First-principles data

Formula; Theory; Remark; Result
amorphous hafnium aluminum niobium lead oxide (Al/(Hf+Al+Nb+Pb) = 0.31, Nb/(Hf+Al+Nb+Pb) = 0.18, Pb/(Hf+Al+Nb+Pb) = 0.1); r2SCAN with HSE06's shift; a learned potential made the glass; "calculated Tauc-plot optical bandgap 4.336 eV; real part of the refractive index at 633 nm 2.057"
amorphous aluminum zirconium oxide (Al0.8Zr0.2O1.6); r2SCAN with HSE06's shift; a learned potential made the glass; "calculated Tauc-plot optical bandgap 5.562 eV; real part of the refractive index at 633 nm 1.802"
a-AlSiON (40.1 at.% Al, 2.1 at.% Si, 44.5 at.% O and 13.3 at.% N); r2SCAN with HSE06's shift; a learned potential made the glass; "calculated Tauc-plot optical bandgap 4.837 eV; real part of the refractive index at 633 nm 1.764"
a-Hf-Ti-O (cation ratio Hf:Ti = 77:23); r2SCAN with HSE06's shift; a learned potential made the glass; "calculated Tauc-plot optical bandgap 4.236 eV; real part of the refractive index at 633 nm 2.181"
amorphous silicon sodium boron oxide (Na/(Si+Na+B) = 0.28, B/(Si+Na+B) = 0.16); r2SCAN with HSE06's shift; a learned potential made the glass; "calculated Tauc-plot optical bandgap 6.278 eV; real part of the refractive index at 633 nm 1.477"
amorphous hafnium lanthanum niobium zirconium oxide (La/(Hf+La+Nb+Zr) = 0.24, Nb/(Hf+La+Nb+Zr) = 0.2, Zr/(Hf+La+Nb+Zr) = 0.05); r2SCAN with HSE06's shift; a learned potential made the glass; "calculated Tauc-plot optical bandgap 4.549 eV; real part of the refractive index at 633 nm 2.059"
a-In-Al-O (cation ratio In:Al = 60:40); r2SCAN with HSE06's shift; a learned potential made the glass; "calculated Tauc-plot optical bandgap 2.805 eV; real part of the refractive index at 633 nm 1.933"
a-Se-Sb-As-Te (31 at.% Sb, 26 at.% As and 11 at.% Te, balance Se); r2SCAN with HSE06's shift; "a learned potential made the glass; this method failed a lab check: Tauc gap, between like materials"; calculated Tauc-plot optical bandgap 0.806 eV
amorphous Ge27In18Se29Te26; r2SCAN with HSE06's shift; "a learned potential made the glass; this method failed a lab check: Tauc gap, between like materials"; calculated Tauc-plot optical bandgap 0.714 eV
amorphous Ca36Al33Si31 oxide; r2SCAN with HSE06's shift; a learned potential made the glass; "calculated Tauc-plot optical bandgap 6.041 eV; real part of the refractive index at 633 nm 1.637"
a-AlCaON (25.8 at.% Al, 19.5 at.% Ca, 47.6 at.% O and 7.1 at.% N); r2SCAN with HSE06's shift; a learned potential made the glass; "calculated Tauc-plot optical bandgap 4.570 eV; real part of the refractive index at 633 nm 1.770"
amorphous silicon aluminum zirconium magnesium oxide (Al/(Si+Al+Zr+Mg) = 0.18, Zr/(Si+Al+Zr+Mg) = 0.13, Mg/(Si+Al+Zr+Mg) = 0.09); r2SCAN with HSE06's shift; a learned potential made the glass; "calculated Tauc-plot optical bandgap 5.928 eV; real part of the refractive index at 633 nm 1.604"